Computed values

crystal & symmetry & case & theory & remark & result \\
\hline
ScInAl$_{2}$N$_{4}$ & P3m1, No. 156 & (10$\bar{1}$0) in-plane biaxial strain of -1% & PBEsol & - & energy difference ΔE with respect to the unstrained lattice 2.244 meV per atom; ⟨σ$_{∥}$⟩ (tension positive) -2.814 GPa \\
Fe$_{5}$Co$_{4}$Pd & P4/m, No. 83 & - & EAM (force field) & - & B$_{0}$ 186 GPa \\
W$_{3}$ReO$_{12}$ & Cm, No. 8 & external pressure of 5 GPa & SCAN & - & average volume per atom 13 Å³/atom \\
SnSSe & - & two-dimensional crystal & PBE & - & electron effective mass m* 0.35 m_0 \\
MgCd2ZnO4 & P3m1 & - & PBE+U & - & theoretical direct gap E$_{g}$,dir 0.218 eV \\
Ba$_{10}$N$_{5}$ClBr$_{4}$ & R$\bar{3}$m, No. 166 & +2.25% strain along [11$\bar{2}$0], no Poisson relaxation & PBEsol & - & energy difference ΔE with respect to the unstrained lattice 2.820 meV per atom; axial stress under uniaxial loading (tensile positive) 1.427 GPa \\
α-CsPbI3 & Pm-3m & - & LDA & - & theoretical band gap 1.0 eV \\
CdFeTa$_{2}$O$_{7}$ & Ima2, No. 46 & - & r²SCAN & - & net magnetic moment μ 0.0 μB per atom \\
ZrNbMo2N4 & P2/m & +1.5% biaxial strain in the (001) plane, other dimensions held & PBE & - & electronic density of states near the Fermi level (within about 0.2 eV) 0.342 states/eV per atom \\
ScYO$_{3}$ & R3c, No. 161 & - & LDA & doubtful: it includes the strain energy of another functional's geometry & enthalpy of formation -3.9 eV per atom \\
Mg2CdZn3O6 & P3m1 & -1.2% biaxial strain in the (11-20) plane & r2SCAN+D4 & - & electron effective mass m* 0.29 m_0 \\
K$_{2}$PbCdCl$_{6}$ & P4/mmm, No. 123 & - & PBEsol & - & ρ 3.215 g/cm^3; average distance from each atom to its closest neighbor 2.817 Å; unit-cell parameter a 5.444 Å; cell length c 10.64 Å; average distance from the K site to its 12 nearest neighbors 3.829 Å \\
cesium silver antimony iodide & P4/mmm, No. 123 & (100) in-plane biaxial strain of +1.2% & PBEsol & - & ⟨σ$_{∥}$⟩ (tension positive) 0.404 GPa \\
MoIrSiGe & Pmm2 & at 9 GPa & LDA & - & electronic density of states near the Fermi level (within about 0.4 eV) 0.519 states/eV per atom \\
Fe$_{3}$PtSeTe$_{3}$ & P3m1, No. 156 & - & PBE & - & spin polarisation near the Fermi level -24.56 %; maximum site-projected spin moment 1.735 μ_B \\
TaNbN2 & P-6m2 & -3.6% biaxial strain in the (0001) plane & r²SCAN & - & electronic density of states near the Fermi level (within about 0.2 eV) 0.040 states/eV per atom \\